Computed values

When α-In2Se3-prototype monolayer AlGaSeTe2 (top to bottom Te-Ga-Se-Al-Te) (the polar form is the one with its fourfold metal below, lowest form kept from a search in a 2×2 cell, on the polar form's lattice, space group Cm) is calculated with r²SCAN+rVV10 (remark: not checked against measurements; the polar form is unstable; only roughly relaxed, and may have returned to the polar or another known form), the absolute electrostatic potential step across it is 0.66 V and the thickness d (outermost atomic plane to outermost atomic plane) is 6.90 Å. We ran r²SCAN+rVV10 on an α-In2Se3-type monolayer of AlGaTe3 (Te-Al-Te-Ga-Te from the bottom) (the polar form is the one with its fourfold metal below, lowest form kept from a search in a 1×1 cell, on the polar form's lattice, space group Cm) (remark: not checked against measurements; the polar form is unstable; only roughly relaxed, and may have returned to the polar or another known form) and found that its absolute electrostatic potential step across it is 0.57 V and its thickness d (outermost atomic plane to outermost atomic plane) is 6.86 Å.